- CaPb3F8 (No. 221): DFT-PBEsol bulk elastic modulus 79 GPa